[r2SCAN+rVV10] tetragonal Ti₂MoPd (P4/mmm, #123), tungsten-on-molybdenum substitution, 1 out of 8: substitution energy E_sub = 0.3 eV
[DFT-r2SCAN] Zr4AuAs (P4/mcc), (101) surface, 8.4 Å film: specific surface energy = 1.6 J m⁻²
[HISS] tetragonal AgIn₄(1 0 0) surface (I4/m, #87), 10.3 Å thick (remark: doubtful: it includes the strain energy of another functional's geometry): specific surface energy = 0.5 J m⁻²
[r2SCAN+D4] triclinic Ga₆Al₁₅Si₂P₁₉ (P1, #1), two widely spaced dopants (remark: doubtful: the moment doesn't fit the electron count, so bands are partly filled on this k-mesh): total spin moment per cell = 0.537 Bohr magnetons, largest local magnetic moment (spin contribution) = 0.071 Bohr magnetons
[PBEsol+DMFT] cubic Y₂V₂O₇ (Fd-3m, #227): largest paramagnetic-state d-shell local moment at long times = 0.985 Bohr magnetons, max. instantaneous d moment = 1.522 Bohr magnetons
[vdW-DF3-opt1] trigonal AuNiBi₂(10-10) surface (P-3m1, #164), 7.5 Å thick: density of electronic states g(E) within roughly 0.2 eV on either side of the Fermi level = 0.616 states/eV per atom
[DFT-HSE06] tetragonal Ba₂Sr₂S₃O (I4/mmm, #139): G_Hill = 30.39 GPa, E_VRH = 76.00 GPa, polycrystalline Poisson's ratio ν (Hill average) = 0.251, longitudinal wave velocity of the polycrystalline aggregate = 4.673 km/s, aggregate shear-wave velocity V_S = 2.696 km/s, Debye temperature from elastic wave velocities = 293.8 K
[MACE-MPA-0 (machine-learned potential)] orthorhombic In₃P₂As(1 0 0) surface (Pmn2₁, #31), 4.2 Å thick: specific surface energy = 0.5 J m⁻²